We ran r2SCAN on Zr2Mn (space group No. 164) and found that its mean spins by Hirshfeld partitioning (Mn) is 3.64 μB.